First-principles data

| Compound | Space group | Theory | Remark | Magnetic moment per atom [μB per atom] |
|---|---|---|---|---|
| tantalum sulfide Ta₁₆S₃₃ | No. 160 | r²SCAN+rVV10 | the magnetic order is undecided | 0.04 |
| NiSi₄B₂₈As₃₀ | No. 8 | DFT (r2SCAN) | - | 0.00 |
| nickel molybdenum nitride NiMoN₂ | No. 187 | DFT (r2SCAN) | the magnetic order is undecided | 0.10 |
| MgTi₂ON₂ | No. 129 | DFT (r2SCAN) | - | 0.00 |
| CsZnAsO4 | P21/c | DFT (r2SCAN) | - | 0.00 |
| Cu₃AsTe₄ | No. 121 | r²SCAN+rVV10 | - | 0.00 |
| intermetallic NiGa₄ | No. 139 | DFT (r2SCAN) | - | 0.00 |
| RbNaPbTiO₄ | No. 146 | DFT (r2SCAN) | - | 0.00 |
| Sc3GaO6 | Ia-3 | hybrid DFT (HSE06) | - | 0.00 |
| Ti₆TeS₁₄ | No. 148 | HSE06+D3 | - | 0.00 |
| Ag2HgGeTe2S2 | C2 | r²SCAN+rVV10 | - | 0.00 |
| intermetallic NiAu₃ | No. 123 | DFT (r2SCAN) | - | 0.00 |
| Cs7Sc15S24 | P-31m | r²SCAN+rVV10 | - | 0.00 |
| bixbyite indium sesquioxide | No. 206 | hybrid DFT (HSE06) | - | 0.00 |
| Pt4Cu5 | I4/mmm | DFT (r2SCAN) | - | 0.00 |
| potassium copper zinc sulfide K₂Cu₇ZnS₆ | No. 35 | DFT (r2SCAN) | - | 0.00 |